Computed values

According to r²SCAN, Sc3AuC (space group I4/mcm, tetragonal) has a calculated bandgap energy of 0.00 eV. At the r2SCAN+U level, Mn3Fe(PO4)6 (space group R3, rhombohedral) shows an average volume of manganese atoms by Bader partitioning of 6.5 Å3, an average volume of iron atoms by Bader partitioning of 6.7 Å3, an average volume of phosphorus atoms by Bader partitioning of 2.8 Å3 and an average volume of oxygen atoms by Bader partitioning of 14.7 Å3. According to r²SCAN, arsenopyrite-type RuSbTe has an electron effective mass at 7° from the a axis of 1.8 mₑ, a m_e*[010] of 2.5 mₑ and an effective mass of electrons at an angle of 7° to the normal of the ab plane of 2.6 mₑ. According to r2SCAN + spin-orbit coupling, La3BeInS7 (space group P6_3, hexagonal) has a SOC-induced split-off energy of the valence band of 0.11 eV, a magnitude of the valence-band spin splitting of 5 meV, a valence-band spin-splitting constant of 0.12 eV Å and a conduction-electron spin splitting of 0.00 meV. According to r²SCAN, RbNa3Li12Si4O16 (space group I4/m, tetragonal) has a K_0 of 78 GPa. According to r2SCAN+rVV10, Ba2BiMgSe5 (space group Cmc21) has a NN Mg–Se separation of 2.51 Å, a NN Bi–Se separation of 2.78 Å and a NN Ba–Se separation of 3.20 Å. At the r²SCAN level, Ba3Rh4Ge16 (space group I4/mmm, tetragonal) shows a Re(ε) at 633 nm of 1.7 and an imaginary part of the dielectric constant at a wavelength of 633 nm of 23. At the r²SCAN level, NiPdZnIn (space group F-43m) shows a Ni 3d PDOS per atom integrated over occupied states of 9.0, a centroid of the occupied Ni 3d PDOS (E_F = 0) of -1.55 eV, a Pd 4d PDOS per atom integrated over occupied states of 9.4, a centroid of the occupied Pd 4d PDOS (E_F = 0) of -3.57 eV, a Zn 3d PDOS per atom integrated over occupied states of 10 and a centroid of the occupied Zn 3d PDOS (E_F = 0) of -7.53 eV. At the r²SCAN level, Ba2Zn3Al (space group Cm, monoclinic) shows a plasma energy ħω_p of 3.10 eV, an rms Fermi velocity ⟨v_F²⟩^(1/2) of 3.80 ×10⁵ m/s, a ρ·λ of 22.8 ×10⁻¹⁶ Ω m², a minimum plasma frequency of 2.38 eV, a Drude plasma energy (maximum over directions) of 3.50 eV and a ρλ product along the best axis of 19.0 ×10⁻¹⁶ Ω m². According to r²SCAN, Ta6Mo2Os (space group C2/m, monoclinic) has an electric field gradient (EFG) V_zz at molybdenum nuclei of -1.78 ×10²¹ V/m², an EFG asymmetry parameter η at the Mo site of 0.11, a magnitude of C_Q(Mo) of 0.949 MHz and a Mo NQR frequency ν_NQR (highest line) of 0.284 MHz. At the r²SCAN level, W3Al (space group Pm-3n, cubic) shows a W 5d PDOS at E_F (states/eV/W atom) of 0.44 and an Al 3p PDOS at E_F (states/eV/Al atom) of 0.13. According to r²SCAN, Mg2NiZn3 (space group R-3m) (remark: metallic, and in good metals electrons carry most of the heat) has a ratio of bulk to shear moduli (K/G) of 1.50, a longitudinal sound velocity of 5.59 km s⁻¹, a v_t of 3.32 km s⁻¹, a mean sound velocity v_m of 3.68 km s⁻¹, a Debye temperature of 445 K and a minimum lattice thermal conductivity of 1.1 W/m-K.